First-principles data

Within r2SCAN+rVV10, Cr/Cl/Si(100)-(2×1) (single Cr adatom, one Cl per dimer atom) (remark: this method missed its lab check on metal adatoms; one such structure, met by chance) is found to have an E<sub>ads</sub> relative to the isolated atom, incorporated or surface-restructured configuration of -2.265 eV.

Within r2SCAN+rVV10, an isolated Ru adatom on the bare InP(110) surface (remark: this method missed its lab check on metal adatoms; one such structure, met by chance) is found to have an E<sub>ads</sub> relative to the isolated atom, incorporated or surface-restructured configuration of -4.896 eV.

Within r2SCAN+rVV10, a single Ti atom adsorbed on the Cu(110) surface at a biaxial tensile strain of 1.5% (remark: this method missed its lab check on metal adatoms; one such structure, met by chance) is found to have an E<sub>ads</sub> relative to the isolated atom, incorporated or surface-restructured configuration of -4.312 eV.

an isolated Cu adatom on Al(111) with 25% In in the top layer was studied in r2SCAN+rVV10 (remark: this method missed its lab check on metal adatoms; the added element's arrangement is assumed; one such structure, met by chance), where its E<sub>ads</sub> relative to the isolated atom, incorporated or surface-restructured configuration equals -4.076 eV.